{"compound": "ScSn3C3N", "space_group": "Pm", "method": "r2SCAN", "cell volume per atom [A^3/atom]": 15.8}
{"compound": "Sc3K3Te5Se", "space_group": "Cm, No. 8", "method": "HSE06", "cell volume per atom [A^3/atom]": 31.5}